Computed values

When Nb-site W (W(Nb)) in orthorhombic Al4 Nb1 Ru1 Ti2 (space group Pmmm, no. 47) (1/4 substitution) is calculated with r2SCAN+SOC (remark: doubtful: it includes the strain energy of another functional's geometry), the substitution energy E_sub is 0.81 eV. We ran r2SCAN+rVV10 on O substituting for N in MoN (space group Pm-3m) (1 in 12) and found that its substitution energy E_sub is -2.62 eV. When Zn-site Hg (Hg(Zn)) in monoclinic Cd2 O6 W1 Zn1 (space group P2_1/c, no. 14) (1/4 substitution) is calculated with WC (remark: doubtful: it includes the strain energy of another functional's geometry), the substitution energy E_sub is 2.85 eV. We ran HSE06 on Si-site Li (Li(Si)) (site 2 of 3) in HP2-SiS2 (1/12 substitution) (remark: doubtful: it includes the strain energy of another functional's geometry) and found that its substitution energy E_sub is 1.76 eV. We ran r2SCAN+SOC on Hg-site Zn (Zn(Hg)) (site 3 of 3) in monoclinic Hg3 S1 Se2 (space group Cc, no. 9) (1/18 substitution) (remark: doubtful: it includes the strain energy of another functional's geometry) and found that its substitution energy E_sub is -1.11 eV. We ran r2SCAN+D3(BJ)-ATM on Ru substituting for Ag in AgInSe2 (space group R-3m) (1 in 13) and found that its substitution energy E_sub is 0.55 eV. We ran PBEsol on P-site Se (Se(P)) (site 2 of 2) in orthorhombic F1 La4 P3 (space group Cmmm, no. 65) (1/12 substitution) and found that its substitution energy E_sub is -0.81 eV. When vanadium-site Cr (Cr(V)) in A15 V3Au (space group Pm-3n, no. 223) (1/24 substitution) is calculated with PBEsol, the substitution energy E_sub is 0.44 eV. When Br-site S (S(Br)) (next to 2 Mg and 1 Ni) in monoclinic Br6 Mg2 Ni1 (space group C2/m, no. 12) (1/18 substitution) is calculated with rVV10, the substitution energy E_sub is 1.74 eV. We ran SG4 on Cu substituting for Mo (12-fold site) in Mo3B2 (space group P4/mbm) (1 in 18) (remark: doubtful) and found that its substitution energy E_sub is 0.27 eV. When Hf substituting for V in TaV2Ge6 (space group C222) (1 in 8) is calculated with r2SCAN, the substitution energy E_sub is -0.76 eV. We ran PBEsol on Fe substituting for Ag in AgAlO2 (space group P63/mmc) (1 in 8) and found that its substitution energy E_sub is 0.61 eV. We ran HSE06 on I-site Te (Te(I)) (5-fold site) in orthorhombic Ca1 Cs1 I3 (space group Cmcm, no. 63) (1/18 substitution) and found that its substitution energy E_sub is 2.13 eV. When In substituting for Zn (site 3 of 3) in Mg3Cd2Zn3O8 (space group Pm) (1 in 6) is calculated with HSE06 (remark: doubtful: it includes the strain energy of another functional's geometry), the substitution energy E_sub is 0.67 eV. We ran MS0 on Y-site Zr (Zr(Y)) in rhombohedral Co3 Ge1 Y2 (space group R-3m, no. 166) (1/8 substitution) (remark: doubtful: it includes the strain energy of another functional's geometry) and found that its substitution energy E_sub is -0.37 eV. When Co-site Rh (Rh(Co)) in cubic Co4 Ir1 Zr1 (space group F-43m, no. 216) (1/16 substitution) is calculated with HSE06 (remark: doubtful: it includes the strain energy of another functional's geometry), the substitution energy E_sub is -1.23 eV. We ran PBEsol on Ba-site Cs (Cs(Ba)) in tetragonal Ba1 Cr1 S2 (space group P4/nmm, no. 129) (1/8 substitution) (remark: doubtful: it includes the strain energy of another functional's geometry) and found that its substitution energy E_sub is 2.04 eV. When S-site P (P(S)) (site 5 of 7) in trigonal S7 Ta2 Te1 W2 (space group P3m1, no. 156) (1/21 substitution) is calculated with r2SCAN+D3(BJ), the substitution energy E_sub is 2.27 eV. When B-site C (C(B)) in α-MoB2 (space group P6/mmm, no. 191) (1/16 substitution) is calculated with WC (remark: doubtful: it includes the strain energy of another functional's geometry), the substitution energy E_sub is 2.04 eV. We ran r2SCAN on Se-site Cl (Cl(Se)) (site 2 of 2) in orthorhombic Pb8 S1 Se6 Te1 (space group Cmmm, no. 65) (1/12 substitution) and found that its substitution energy E_sub is -0.15 eV. When Si-site Cd (Cd(Si)) in cubic Bi4 O12 Si3 (space group I-43d, no. 220) (1/6 substitution) is calculated with LDA (remark: doubtful: it includes the strain energy of another functional's geometry), the substitution energy E_sub is 9.58 eV. When Al-site In (In(Al)) in trigonal Al1 Cr1 F6 (space group P-31c, no. 163) (1/6 substitution) is calculated with PBEsol, the substitution energy E_sub is 4.47 eV. When C-site Cl (Cl(C)) in hexagonal C2 Mo3 N2 Ta1 (space group P-6m2, no. 187) (1/8 substitution) is calculated with r2SCAN, the substitution energy E_sub is 1.92 eV. We ran r2SCAN+D3(BJ) on Sr-site Na (Na(Sr)) in orthorhombic Bi1 Li1 Sr1 (space group Pnma, no. 62) (1/8 substitution) and found that its substitution energy E_sub is 1.67 eV. When Al-site Tl (Tl(Al)) (next to 5 Al) in tetragonal Al6 Ba1 Rh1 (space group P4/mmm, no. 123) (1/24 substitution) is calculated with PBEsol, the substitution energy E_sub is 0.13 eV. We ran PBEsol on O-site Si (Si(O)) in antifluorite Li2O (1/16 substitution) and found that its substitution energy E_sub is 10.43 eV. When S-site P (P(S)) (4-fold site) in monoclinic As1 Na1 S2 (space group Cc, no. 9) (1/16 substitution) is calculated with PET-OMat-S (machine-learned potential), the substitution energy E_sub is 1.58 eV. We ran N12 on Mg substituting for Nb in NbO (space group Pm-3m) (1 in 12) and found that its substitution energy E_sub is 0.35 eV. When As-site Ga (Ga(As)) (6-fold site) in monoclinic As2Te3 (1/12 substitution) is calculated with r2SCAN+rVV10, the substitution energy E_sub is -0.48 eV. When Ge-site Sn (Sn(Ge)) in stannite-type Cu2ZnGeTe4 (1/4 substitution) is calculated with BEEF-vdW, the substitution energy E_sub is -0.27 eV. We ran r2SCAN+D3(BJ) on N-site B (B(N)) in MAX-phase Zr2InN (1/8 substitution) and found that its substitution energy E_sub is 2.10 eV. We ran PET-OMat-S (machine-learned potential) on Ni-site Ag (Ag(Ni)) (next to 3 Al, 1 Cu, 3 Ni and 4 Ti) in trigonal Al2 Cu1 Ni3 Ti2 (space group P3m1, no. 156) (1/12 substitution) and found that its substitution energy E_sub is 1.41 eV.